Compound; Space group; Functional; Remark; Result
Sc₃Ni₄Zn₂; C2/m, No. 12; DFT (PBEsol); -; heat of formation -0.42 eV per atom
CaLuSi₂; Amm2, No. 38; HSE06 hybrid DFT; without LO-TO splitting; top zone-centre optical mode 378 cm^-1
Co₃Ni₂Cu; P3m1, No. 156; DFT (PBEsol); -; calculated VBM–CBM gap 0.00 eV
TiNbCo₅Al; Pmm2, No. 25; HSE06 hybrid DFT; -; V/N 11.8 Å3/atom